{"formula": "SiO2", "sg": "P6222", "xc": "SevenNet-0 (machine-learned potential)", "energy per atom referenced to the C2/c structure [meV/atom]": 1.87}